Formula	Space group	Case	Theory	Remark	Result
breaking of the Si-O bond in a cluster model of SiO2, Si(OSiH3)3-OH, on reaction with F⁻ in the aqueous phase	-	3 further explicit waters, etchant at 1 mol/L, associative path	ωB97M-V/SMD//B3LYP-D4	this method missed its lab check	ΔG(INT) vs. separated reactants (adduct, 25 °C) 23.6 kJ/mol; G_rel of the product complex (25 °C, reference: infinitely separated reactants) 84.0 kJ/mol
rutile SnO2	P42/mnm	Pd on Sn's site, charge -1, spin 1/2, about C2h symmetry, nucleus: O with 1 Pd at 2.04 Å and 2 Sn at 2.05 Å, 2.04 Å from the atom with the most spin, mean of 2 alike	HSE06	-	¹⁷O A-tensor eigenvalue of smallest magnitude -17.2 MHz; oxygen-17 hyperfine interaction tensor eigenvalue with the middle absolute value -17.6 MHz; oxygen-17 hyperfine interaction tensor eigenvalue farthest from zero -27.7 MHz; core contribution to the ¹⁷O Fermi contact term 1.97 MHz
In segregant at the Ti-terminated Mo(110)/TiN(111) coincidence interface	-	one solute atom per 0.98 nm², matched at 14:13 surface cells, rotated by 0.8°, TiN strained by 0.2% and -2.7%	r2SCAN	not checked against measurements; an idealized interface, with no sites tried inside the TiN	free-surface segregation energy of a solute from a substitutional site in bulk Mo to the Mo fracture surface (negative if bound) -2.19 eV
cubic MgZn3Se4	P-43m	Ge_Zn center, an ordered alloy	r2SCAN	-	unpaired-spin count for q = +2 0.0; unpaired-spin count for q = +1 1; unpaired-spin count for q = 0 0.0; Ge local moment for q = +1 (PAW sphere) 0.16 μ_B